First-principles data

## SiMe3(NHSiMe3) adsorbed on dried amorphous SiO2, with strained, exposed Si and 1.4 free OH per nm², coverage 0.69 per nm², intact
r²SCAN+rVV10 results
remark: one small patch, and a learned potential made the glass; the surface is metastable, as it has a lower form
deformation energy of the surface: 1.28 eV
deformation energy of the adsorbate: 0.60 eV
interaction energy of the deformed adsorbate and surface: -3.61 eV
nonlocal dispersion term of the adsorption energy: -0.61 eV

## InCl3 adsorbed on Si(100)-(2×1), with one H on each dimer atom, coverage 0.85 per nm², intact
r²SCAN+rVV10 results
remark: at best metastable, as a reacted form is lower in r2SCAN+rVV10
deformation energy of the surface: 0.10 eV
deformation energy of the adsorbate: 0.10 eV
interaction energy of the deformed adsorbate and surface: -0.92 eV
nonlocal dispersion term of the adsorption energy: -0.32 eV
zero-point energy change on adsorption: 0.01 eV
highest harmonic wavenumber of the adsorbate: 379 cm-1

## MeSO3H adsorbed on hydroxylated α-Al2O3(0001), with 15.3 bridging OH per nm², associative (non-dissociative) adsorption at 0.73 nm⁻²
r²SCAN+rVV10 results
remark: at best metastable, as a reacted form is lower in r2SCAN+rVV10
deformation energy of the surface: 0.10 eV
deformation energy of the adsorbate: 0.02 eV
interaction energy of the deformed adsorbate and surface: -0.79 eV
nonlocal dispersion term of the adsorption energy: -0.27 eV